Simulation summary

DFT (r2SCAN) predicts that InSbSe in Pnma, #62 has a theoretical density of 5.68 g cm⁻³, a formation energy with respect to competing phases of -18 meV/atom and a cohesive energy of 2.96 eV/atom. r2SCAN+rVV10 gives YIn3S6 in P21/m an E_f of -1.17 eV/atom.